Simulation summary

With PET-OMat-S (machine-learned potential), we obtain for cubic IrRh7 in Fm-3m a Voigt–Reuss–Hill shear modulus of 150.8 GPa, a Young's modulus (Voigt–Reuss–Hill average) of 377.9 GPa, an elastic stiffness coefficient c11 of 409.1 GPa, an elastic stiffness coefficient c12 of 178.1 GPa, an elastic stiffness coefficient c44 of 180.2 GPa and a Hill-averaged Poisson ratio of 0.253.
Calculations on orthorhombic RbMgAuSe2 in Cmme with PBEsol yield a Voigt–Reuss–Hill shear modulus of 7.35 GPa, a Young's modulus (Voigt–Reuss–Hill average) of 19.84 GPa, a Hill-averaged Poisson ratio of 0.350, a polycrystalline longitudinal sound velocity of 2.381 km/s and a polycrystalline transverse sound velocity of 1.143 km/s.
With PET-OMAD-S (machine-learned potential), we obtain for monoclinic In2GaAlP3Sb in Cm a Voigt–Reuss–Hill shear modulus of 30.32 GPa, a Young's modulus (Voigt–Reuss–Hill average) of 78.47 GPa, a highest Gamma-point phonon wavenumber of the calculated cell of 381.8 1/cm, an excess enthalpy over a mechanical mixture of R3m In3AlP3Sb and R3m Ga3AlP3Sb of 9.717 meV per atom, a Hill-averaged Poisson ratio of 0.294 and a Vickers hardness (empirical model) of 4.579 GPa.
With SevenNet-l3i5 (machine-learned potential), we obtain for rhombohedral Ba3Lu4O9 in R32 a Voigt–Reuss–Hill shear modulus of 56.10 GPa, a Young's modulus (Voigt–Reuss–Hill average) of 143.3 GPa, an elastic stiffness coefficient c11 of 196.8 GPa, an elastic stiffness coefficient c12 of 75.99 GPa, an elastic stiffness coefficient c13 of 50.32 GPa and an elastic stiffness coefficient c33 of 217.7 GPa.
With PET-OMAD-S (machine-learned potential), we obtain for tetragonal SrCuSeF in P4/nmm a Voigt–Reuss–Hill shear modulus of 30.12 GPa, a Young's modulus (Voigt–Reuss–Hill average) of 78.08 GPa, an elastic stiffness coefficient c11 of 126.2 GPa, an elastic stiffness coefficient c12 of 30.22 GPa, an elastic stiffness coefficient c13 of 47.32 GPa and an elastic stiffness coefficient c33 of 79.22 GPa.
Calculations on monoclinic copper selenite in P21/m with MACE-MPA-0 (machine-learned potential) yield a Voigt–Reuss–Hill shear modulus of 30.92 GPa, a Young's modulus (Voigt–Reuss–Hill average) of 81.88 GPa, a Hill-averaged Poisson ratio of 0.324, a polycrystalline longitudinal sound velocity of 4.786 km/s, a polycrystalline transverse sound velocity of 2.442 km/s and a θ_D from the mean sound velocity of 353.9 K.
With PET-OMAD-S (machine-learned potential), we obtain for tetragonal InGaAl2Sb4 in P-4m2 a Voigt–Reuss–Hill shear modulus of 25.07 GPa, a Young's modulus (Voigt–Reuss–Hill average) of 63.93 GPa, an elastic stiffness coefficient c11 of 87.26 GPa, an elastic stiffness coefficient c12 of 19.54 GPa, an elastic stiffness coefficient c13 of 36.09 GPa and an elastic stiffness coefficient c33 of 68.28 GPa.
With PBEsol, we obtain for Rb2CaBr2I2 in I4/mmm a Voigt–Reuss–Hill shear modulus of 6.62 GPa, a Young's modulus (Voigt–Reuss–Hill average) of 17.32 GPa, an elastic stiffness coefficient c11 of 36.72 GPa, an elastic stiffness coefficient c12 of 6.21 GPa, an elastic stiffness coefficient c13 of 6.16 GPa and an elastic stiffness coefficient c33 of 26.41 GPa.
With PET-OMat-S (machine-learned potential), we obtain for monoclinic In4Al2NSb2As3 in Pm a Voigt–Reuss–Hill shear modulus of 25.42 GPa, a Young's modulus (Voigt–Reuss–Hill average) of 65.50 GPa, a highest Gamma-point phonon wavenumber of the calculated cell of 464.6 1/cm, an excess enthalpy over a mechanical mixture of Pm In4Al2NSb5 and Pm In4Al2NAs5 of 16.87 meV per atom, a Hill-averaged Poisson ratio of 0.288 and a Vickers hardness (empirical model) of 3.839 GPa.
Calculations on NbAs in I41md with PET-OMAD-S (machine-learned potential) yield a Voigt–Reuss–Hill shear modulus of 75.43 GPa, a Young's modulus (Voigt–Reuss–Hill average) of 194.7 GPa, an elastic stiffness coefficient c11 of 242.3 GPa, an elastic stiffness coefficient c12 of 146.3 GPa, an elastic stiffness coefficient c13 of 110.3 GPa and an elastic stiffness coefficient c33 of 195.9 GPa.
Calculations on rhombohedral Sn8S3SeTe4 in R-3m with PET-OMat-S (machine-learned potential) yield a Voigt–Reuss–Hill shear modulus of 21.32 GPa, a Young's modulus (Voigt–Reuss–Hill average) of 55.32 GPa, an elastic stiffness coefficient c11 of 74.85 GPa, an elastic stiffness coefficient c12 of 28.56 GPa, an elastic stiffness coefficient c13 of 37.11 GPa and an elastic stiffness coefficient c33 of 56.17 GPa.
With PET-OMat-S+D3(BJ) (machine-learned potential), we obtain for hexagonal RbCuTe in P63/mmc a Voigt–Reuss–Hill shear modulus of 20.29 GPa, a Young's modulus (Voigt–Reuss–Hill average) of 50.15 GPa, an elastic stiffness coefficient c11 of 79.75 GPa, an elastic stiffness coefficient c12 of 27.35 GPa, an elastic stiffness coefficient c13 of 13.38 GPa and an elastic stiffness coefficient c33 of 39.49 GPa.
Calculations on rhombohedral ordered HgS0.8Te0.2 in R3m with Stillinger-Weber (force field) yield a Voigt–Reuss–Hill shear modulus of 20.13 GPa, a Young's modulus (Voigt–Reuss–Hill average) of 54.48 GPa, an elastic stiffness coefficient c11 of 88.17 GPa, an elastic stiffness coefficient c12 of 49.44 GPa, an elastic stiffness coefficient c13 of 46.15 GPa and an elastic stiffness coefficient c33 of 96.60 GPa.
With PET-OMAD-S (machine-learned potential), we obtain for tetragonal BaMg2Ag4 in I4/mmm a Voigt–Reuss–Hill shear modulus of 21.93 GPa, a Young's modulus (Voigt–Reuss–Hill average) of 57.64 GPa, an elastic stiffness coefficient c11 of 91.28 GPa, an elastic stiffness coefficient c12 of 44.66 GPa, an elastic stiffness coefficient c13 of 26.37 GPa and an elastic stiffness coefficient c33 of 89.27 GPa.
Calculations on orthorhombic Ru5Ag3 in Amm2 with MACE-MPA-0 (machine-learned potential) yield a Voigt–Reuss–Hill shear modulus of 38.33 GPa, a Young's modulus (Voigt–Reuss–Hill average) of 104.5 GPa, a Hill-averaged Poisson ratio of 0.363, a polycrystalline longitudinal sound velocity of 3.990 km/s, a polycrystalline transverse sound velocity of 1.848 km/s and a θ_D from the mean sound velocity of 249.5 K.
Calculations on tetragonal Li2HgSiSe4 in I-42m with PET-OMAD-S+D3(BJ) (machine-learned potential) yield a Voigt–Reuss–Hill shear modulus of 13.45 GPa, a Young's modulus (Voigt–Reuss–Hill average) of 36.52 GPa, an elastic stiffness coefficient c11 of 60.47 GPa, an elastic stiffness coefficient c12 of 43.28 GPa, an elastic stiffness coefficient c13 of 33.14 GPa and an elastic stiffness coefficient c33 of 49.73 GPa.